Ir1 Ni1 Rh1 Zr1 (Pmmm, no. 47) was studied in r2SCAN, where its room-temperature resistivity equals 15.4 μΩ-cm.
Al3 Zr2 (P4/m, no. 83) was studied in PBEsol, where its room-temperature resistivity equals 34.8 μΩ-cm.
Within r2SCAN, Ti3 Y1 (Cmcm, no. 63) is found to have a room-temperature resistivity of 90.7 μΩ-cm.
Cu1 Ir1 La1 (P-6m2, no. 187) was studied in PBEsol, where its room-temperature resistivity equals 39.8 μΩ-cm.